DFT results

the gas-phase dissociative ionization e⁻ + AsCl2(hmds) → AsCl(hmds)⁺ + Cl + 2 e⁻, hmds: bis(trimethylsilyl)amido by B2GP-PLYP-D3(BJ)//ωB97X-D3(BJ) (remark: not checked against measurements) → thermochemical threshold at 0 K 9.84 eV
the gas-phase dissociative electron attachment e⁻ + P(NH2)(OtBu)2 → P(OtBu)2 + NH2⁻ by B2GP-PLYP-D3(BJ)//ωB97X-D3(BJ) (remark: not checked against measurements) → thermochemical threshold at 0 K 2.86 eV
the gas-phase dissociative electron attachment e⁻ + Mo(acac)3 → Mo(acac)2⁻ (rearranged) + acac, acac: acetylacetonato by r2SCAN-D4//ωB97X-D3(BJ) (remark: not checked against measurements; a ground state's spin is unsure) → thermochemical threshold at 0 K 3.40 eV
gas-phase dissociative ionization e⁻ + Cr(CO)5(NCMe) → Cr(CO)4(NCMe) + CO⁺ + 2 e⁻, NCMe: acetonitrile by PBE0-D3(BJ)//ωB97X-D3(BJ) (remark: not checked against measurements) → thermochemical threshold at 0 K 15.65 eV